* tetragonal Ba2Pd4AuGe3 (P-4m2, no. 115): r²SCAN Ba 5p orbital occupancy per atom 6.0, band center ε_5p − EF of occupied Ba states -13.29 eV, Pd 4d orbital occupancy per atom 9.4, band center ε_4d − EF of occupied Pd states -3.14 eV, Au 5d orbital occupancy per atom 9.8, band center ε_5d − EF of occupied Au states -4.30 eV